Calculated properties

Mg migration in bulk Ir / DFT (PBEsol) (remark: the same calculation in r2SCAN missed its lab check) / Em(Mg_Ir–V_Ir) 2.75 eV